1. Ni3Si [Pm-3m], Mg incorporated on the Ni sublattice, chemical potentials bounded by the elemental phases or spontaneous vacancy formation, competing compounds not considered: RPBE on r2SCAN geometries (remark: not checked against measurements) heat of solution of bulk magnesium at the Ni-rich limit 0.77 eV, heat of solution of bulk magnesium at the Si-rich limit 0.20 eV